DFT results

According to r²SCAN+U, Cs2NpV3F12 in C2/m has a nearest-neighbour V–F distance of 2.00 Å, a nearest-neighbour Np–F distance of 2.32 Å and a nearest-neighbour Cs–F distance of 3.08 Å. At the r²SCAN level, LaRuAl4Si2 in P4/mmm shows a shortest Si–Si bond length of 2.33 Å, a nearest-neighbour Ru–Al distance of 2.50 Å and a nearest-neighbour La–Si distance of 3.20 Å. At the r²SCAN level, LaGeSi in I-4m2 shows a shortest Si–Si bond length of 2.35 Å, a nearest-neighbour Ge–Si distance of 2.48 Å and a nearest-neighbour La–Ge distance of 3.23 Å. At the r²SCAN level, Zr4GaC2P in P-6m2 shows a nearest-neighbour Zr–C distance of 2.33 Å, a nearest-neighbour Zr–P distance of 2.66 Å and a nearest-neighbour Zr–Ga distance of 2.95 Å.